{"compound": "amorphous In-Ga-Zn oxide (In:Ga:Zn = 2:3:1)", "system": "O atom (bonded to 3 In and 1 Ga; to 2 In and 1 Ga without the defect; 2.97 Å from the defect) at an O vacancy holding two H (charge 0; as two H on metals; the missing O was bonded to 2 In and 1 Ga; nearest metals Ga at 1.8 Å, In at 2.1 Å, In at 2.5 Å, Ga at 3.0 Å and Zn at 3.0 Å)", "method": "LAK on r²SCAN geometries", "remark": "such values missed their lab check; a learned potential made the glass", "quadrupole coupling C_Q of ¹⁷O [MHz]": -1.88}
{"compound": "amorphous mixed oxide of indium, gallium and zinc in the atomic proportions 2:1:2", "system": "O atom (bonded to 3 In and 1 Zn; 3.87 Å from the defect) at interstitial H (charge -1; as a hydroxyl; nearest metals Zn at 2.6 Å, In at 2.6 Å, In at 2.9 Å, In at 2.9 Å and In at 3.0 Å)", "method": "LAK on r²SCAN geometries", "remark": "such values missed their lab check; a learned potential made the glass; it may ionize in a larger cell; metals trap two of the electrons, and in HSE06 such forms are almost never as stable as charge +1", "quadrupole coupling C_Q of ¹⁷O [MHz]": 3.50}
{"compound": "amorphous Ga-Zn-O with Ga:Zn = 1:5", "system": "O atom (bonded to 1 Ga and 3 Zn; 2.82 Å from the defect) at an O vacancy holding two H (charge +2; as one H on metal and a hydroxyl; the missing O was bonded to 2 Ga and 1 Zn; nearest metals Ga at 1.7 Å, Zn at 2.0 Å, Ga at 2.9 Å, Zn at 3.0 Å and Ga at 3.3 Å)", "method": "HSE06 on r²SCAN geometries", "remark": "such values missed their lab check; a learned potential made the glass", "quadrupole coupling C_Q of ¹⁷O [MHz]": -3.31}
{"compound": "amorphous In-Ga-Zn oxide (In:Ga:Zn = 1:4:1)", "system": "O atom (bonded to 2 In, 1 Ga and 1 Zn; 2.97 Å from the defect) at an O vacancy (charge 0; the missing O was bonded to 2 Ga and 1 Zn; nearest metals Zn at 1.3 Å, Ga at 1.5 Å, Ga at 2.9 Å, Ga at 3.2 Å and Ga at 3.3 Å)", "method": "HSE06 on r²SCAN geometries", "remark": "such values missed their lab check; a learned potential made the glass", "quadrupole coupling C_Q of ¹⁷O [MHz]": -2.21}
{"compound": "amorphous In-Ga oxide (In:Ga = 1:2)", "system": "O atom (bonded to 2 Ga; 3.37 Å from the defect) at an O vacancy (charge 0; the missing O was bonded to 3 Ga; nearest metals Ga at 1.5 Å, Ga at 1.5 Å, Ga at 2.4 Å, Ga at 3.0 Å and Ga at 3.0 Å)", "method": "HSE06 on r²SCAN geometries", "remark": "such values missed their lab check; a learned potential made the glass", "quadrupole coupling C_Q of ¹⁷O [MHz]": -7.02}
{"compound": "amorphous In-Ga oxide (In:Ga = 2:1)", "system": "O atom (bonded to 1 In and 2 Ga at 1.85 to 2.18 Å), defect-free, quenched sample 8", "method": "LAK on r²SCAN geometries", "remark": "such values missed their lab check; a learned potential made the glass", "quadrupole coupling C_Q of ¹⁷O [MHz]": 6.59}
{"compound": "amorphous Ga-Zn oxide (Ga:Zn = 1:1)", "system": "O atom (bonded to 2 Ga and 1 Zn; 3.37 Å from the defect) at an O vacancy holding two H (charge 0; as two H on metals; the missing O was bonded to 2 Ga and 1 Zn; nearest metals Ga at 1.8 Å, Zn at 2.0 Å, Zn at 3.0 Å, Zn at 3.1 Å and Ga at 3.2 Å)", "method": "r²SCAN", "remark": "such values missed their lab check; a learned potential made the glass; includes a lasting rearrangement of the glass; the sign means little, as η is near 1", "quadrupole coupling C_Q of ¹⁷O [MHz]": 3.96, "field-gradient asymmetry η": 0.94}
{"compound": "InGaZnO4 (amorphous, quench rate = 3 K/ps)", "system": "O atom (neighbours Ga at 1.83 Å (which has 4 O), Ga at 1.84 Å (4 O), In at 2.33 Å (4 O); 3.62 Å from the defect) at an O vacancy (charge 0; the missing O was bonded to 1 In, 1 Ga and 1 Zn; nearest metals Zn at 1.5 Å, In at 1.6 Å, Ga at 2.6 Å, Ga at 3.3 Å and In at 3.7 Å)", "method": "r²SCAN", "remark": "such values missed their lab check; a learned potential made the glass", "quadrupole coupling C_Q of ¹⁷O [MHz]": 5.33, "field-gradient asymmetry η": 0.62}
{"compound": "amorphous Ga-Zn-O with Ga:Zn = 2:1", "system": "O atom (bonded to 2 Ga and 2 Zn; 2.68 Å from the defect) at interstitial H (charge -1; as H on metal; nearest metals Ga at 1.7 Å, Zn at 1.8 Å, Ga at 2.2 Å, Zn at 3.0 Å and Ga at 3.1 Å)", "method": "HSE06 on r²SCAN geometries", "remark": "such values missed their lab check; a learned potential made the glass; usually not the lowest form at this charge", "quadrupole coupling C_Q of ¹⁷O [MHz]": -2.06}
{"compound": "amorphous Ga-Zn oxide (Ga:Zn = 1:2)", "system": "O atom (bonded to 4 Zn; 3.22 Å from the defect) at an O vacancy holding one H (charge +1; as H on metal; the missing O was bonded to 1 Ga and 3 Zn; nearest metals Zn at 1.8 Å, Zn at 1.9 Å, Zn at 2.8 Å, Ga at 3.0 Å and Zn at 3.2 Å)", "method": "HSE06 on r²SCAN geometries", "remark": "such values missed their lab check; a learned potential made the glass; includes a lasting rearrangement of the glass", "quadrupole coupling C_Q of ¹⁷O [MHz]": 2.84}
{"compound": "non-crystalline In2O3", "system": "O atom (bonded to 4 In; 3.12 Å from the defect) at an O vacancy (charge +2; the missing O was bonded to 3 In; nearest metals In at 2.3 Å, In at 2.3 Å, In at 2.6 Å, In at 3.0 Å and In at 3.5 Å)", "method": "r²SCAN", "remark": "such values missed their lab check; a learned potential made the glass; includes a lasting rearrangement of the glass", "quadrupole coupling C_Q of ¹⁷O [MHz]": 3.58, "field-gradient asymmetry η": 0.35}
{"compound": "amorphous mixed oxide of indium, gallium and zinc in the atomic proportions 3:2:1", "system": "O atom (bonded to 1 In, 2 Ga and 1 Zn at 1.89 to 2.13 Å), quenched structure 8, no defects", "method": "LAK on r²SCAN geometries", "remark": "such values missed their lab check; a learned potential made the glass", "quadrupole coupling C_Q of ¹⁷O [MHz]": -2.58}
{"compound": "amorphous In-Ga-O with In:Ga = 3:1", "system": "O atom (bonded to 2 In and 1 Ga at 1.84 to 2.14 Å), quenched structure 6, no defects", "method": "r²SCAN with semicore states", "remark": "such values missed their lab check; a learned potential made the glass", "quadrupole coupling C_Q of ¹⁷O [MHz]": 4.61}
{"compound": "amorphous In-Ga-Zn oxide (In:Ga:Zn = 5:1:3)", "system": "O atom (bonded to 3 In; 2.62 Å from the defect) at an O vacancy with one H 3.7 Å away (charge +1; as H on metal; the missing O was bonded to 3 In and 1 Zn; the metals nearest to the vacant site are Zn at 1.6 Å, In at 2.1 Å, In at 2.6 Å, Zn at 3.0 Å and In at 3.0 Å)", "method": "r²SCAN", "remark": "such values missed their lab check; a learned potential made the glass", "quadrupole coupling C_Q of ¹⁷O [MHz]": 4.34, "field-gradient asymmetry η": 0.80}
{"compound": "amorphous mixed oxide of indium, gallium and zinc in the atomic proportions 3:1:2", "system": "O atom (bonded to 2 In and 2 Zn; 3.16 Å from the defect) at interstitial H (charge +1; as a hydroxyl; nearest metals Zn at 2.5 Å, In at 2.5 Å, In at 2.8 Å, In at 2.9 Å and Ga at 2.9 Å)", "method": "HSE06 on r²SCAN geometries", "remark": "such values missed their lab check; a learned potential made the glass", "quadrupole coupling C_Q of ¹⁷O [MHz]": -3.11}
{"compound": "amorphous In-Zn oxide (In:Zn = 1:2)", "system": "O atom (bonded to 3 In and 1 Zn; 2.76 Å from the defect) at interstitial H (charge +1; as a hydroxyl; nearest metals Zn at 2.2 Å, Zn at 2.5 Å, In at 2.6 Å, In at 2.6 Å and In at 2.8 Å)", "method": "r²SCAN", "remark": "such values missed their lab check; a learned potential made the glass", "quadrupole coupling C_Q of ¹⁷O [MHz]": 1.08, "field-gradient asymmetry η": 0.36}